Simulation summary

With r²SCAN+rVV10, we obtain for Dy<sub>2</sub>GaSn in P2<sub>1</sub>/m a formation energy from the elements of -0.84 eV per atom.